formula & symmetry & system & theory & remark & result & expt. \\
\hline
TiNbRu$_4$Al$_2$ & No. 166 & - & PET-OMat-S (machine-learned potential) & - & bulk modulus 213 GPa & - \\
ZrAl$_2$Sn & No. 25 & -2% uniaxial strain along [100] & GGA-PBE & - & volume 20 Å³/atom & - \\
Nb$_2$O$_5$ & No. 25 & - & GGA-PBEsol & - & lattice constant a 3.808 Å; lattice constant b 7.314 Å; lattice constant c 6.184 Å; density 5.126 g/cm³; mean distance to the nearest neighbour 1.916 Å; shortest distance from O to its first shell of neighbours 1.882 Å & Nb2O5 (phase not stated): density = 4.55 g/cm³ \\
ZrSiGe2 & P3m1 & - & GGA-PBE & - & density 5.239 g/cm³; mean distance to the nearest neighbour 2.496 Å; lattice constant a 3.644 Å; lattice constant c 14.58 Å; mean distance from the Zr site to its 4 nearest neighbours 2.785 Å & - \\
BiSc$_2$AlO$_6$ & No. 146 & - & GGA-PBE & - & theoretical band gap 2.6 eV & - \\
cubic perovskite CaVO$_3$ & - & at 3 GPa & CHGNet 0.3.0 (machine-learned potential) & - & volume 11 Å³/atom & - \\
GeSi$_3$C$_3$Sn & No. 6 & - & rSCAN & doubtful: it includes the strain energy of another functional's geometry & formation energy 0.2 eV/atom & - \\
ordered HgSe$_{0.25}$Te$_{0.75}$ & No. 160 & - & GGA-PBEsol & - & volume 33 Å³/atom & - \\
CaMg$_7$Ge$_4$ & No. 215 & on the lattice of CaMg7Si4 & HSEsol & - & theoretical smallest direct gap 0.789 eV & - \\
GaAl$_2$B$_3$P$_6$ & No. 156 & - & r2SCAN meta-GGA & - & density 2.973 g/cm³; mean distance to the nearest neighbour 2.100 Å; lattice constant a 3.509 Å; lattice constant c 17.91 Å & - \\
Y$_2$MnCoO$_6$ & No. 187 & - & MACE-MPA-0 (machine-learned potential) & not the ground state & bulk modulus 145 GPa & - \\
NiCu3 & Cmmm & +1.2% biaxial strain in the (100) plane & GGA-PBEsol & - & longest distance from Cu to its first shell of neighbours 2.543 Å; strain normal to the (100) plane -1.004 % & - \\
KNbO3 & P4mm & -2.25% uniaxial strain along [110], other dimensions held & r2SCAN+D3(BJ)-ATM & doubtful & electron effective mass 0.43 m_e & - \\
tetragonal Cu$_2$S & - & +1% uniaxial strain along [110], other dimensions held & GGA-PBEsol & - & lowest optical phonon at the zone centre (negative if imaginary) 53.68 cm⁻¹ & - \\
ThIrGa & P-62m & - & r2SCAN meta-GGA & - & lattice constant a 7.227 Å; lattice constant c 4.088 Å; density 13.31 g/cm³; mean distance to the nearest neighbour 2.803 Å & a = 7.218 Å (Fe2P type, along a) \\
SnSe & Cmcm & -1.5% uniaxial strain along [100] & rVV10 & - & hole mass (harmonic mean over directions) 0.118 m_e; energy relative to the unstrained cell 1.150 meV/atom; uniaxial stress, positive in tension -0.859 GPa & unstrained SnSe (orthorhombic, distorted NaCl, Pnma): hole mass = 0.15 m_e \\
4H-Ag & - & +3% shear strain between [0001] and [11-20] & SCC-DFTB (tight binding) & - & mean Fermi velocity 11.08 10⁵ m/s; energy relative to the unstrained cell 0.478 meV/atom; shear stress 0.283 GPa & - \\
Ag$_2$AuSn & No. 156 & +1% biaxial strain in the (0001) plane & r2SCAN+D3(BJ) & doubtful & density of states within about 0.2 eV of the Fermi level 0.304 states/eV per atom & - \\
ordered Sr$_{0.5}$Ca$_{0.5}$O & No. 166 & - & SCAN & - & volume 15 Å³/atom & - \\
ZrTaNb$_4$N$_6$ & No. 12 & at 2.5 GPa & PET-OMat-S (machine-learned potential) & - & volume 11 Å³/atom & - \\
TaNb2VC3 & R3m & - & MACE-MPA-0 (machine-learned potential) & - & elastic constant C11 478.4 GPa; elastic constant C12 183.3 GPa; elastic constant C13 176.5 GPa; elastic constant C33 325.7 GPa; elastic constant C44 -16.86 GPa & - \\
Pb$_2$GaNbO$_6$ & No. 38 & - & GGA-PBEsol & - & density 8.797 g/cm³; mean distance to the nearest neighbour 2.036 Å; lattice constant a 7.919 Å; lattice constant b 5.645 Å; lattice constant c 5.684 Å; mean distance from the Ga site to its 6 nearest neighbours 2.009 Å & - \\
CuGaSeTe & P4/mmm & - & r2SCAN meta-GGA & - & lowest optical phonon at the zone centre (negative if imaginary) -42.05 cm⁻¹ & - \\
ordered In$_{0.75}$Ga$_{0.25}$N & No. 215 & +3.6% biaxial strain in the (110) plane & GGA-PBEsol & - & theoretical band gap 0.0 eV & - \\